First-principles data

r²SCAN gives Ge_Co in ε-Co3N (1/18 substitution) (remark: doubtful) a density of states within about 0.4 eV of the Fermi energy of 0.770 states/eV per atom, a near-EF spin polarization of -42.84 %, a total magnetic moment per cell of 16.62 μB and a maximum local spin moment of 1.601 μB.